Computed values

* Y5Ag2Sb (space group I4/mcm): r2SCAN ε″ (interband, 3 eV) 6.9, ε″ (interband, 5 eV) 6.0